Simulation summary

Task: estimate the LDA result for NiAl (Amm2).
Answer: DOS within ~0.2 eV of EF 0.614 states/eV per atom

Q: What does PBEsol give for MgCeSn (I4/mmm)?
A: The bulk modulus is 56 GPa.

Task: estimate the EAM (force field) result for CuNiCo (Imm2).
Answer: cell volume per atom 11.3 Å³/atom

Task: estimate the PET-OMat-S (machine-learned potential) result for Al2ScYN4 (P4/mmm).
Answer: lowest q = 0 optical phonon frequency ν_opt (minus sign if imaginary) -236.5 cm⁻¹

Q: What does r²SCAN+rVV10 give for BaSiN2 (I-42d)?
A: The reciprocal of the direction-averaged inverse hole effective mass is 0.741 m₀.

Task: estimate the r2SCAN result for ScNa2Cl5 (P4/mmm).
Answer: E_f -2.10 eV atom⁻¹

Task: estimate the TM result for Ga2PtRh3 (P2/m) (+2% biaxial strain in the (001) plane).
Answer: DOS within ~0.2 eV of EF 0.722 states/eV per atom

Task: estimate the r²SCAN+D3(BJ)-ATM result for HgCdS2 (Pmc21) (remark: doubtful).
Answer: εs 13.5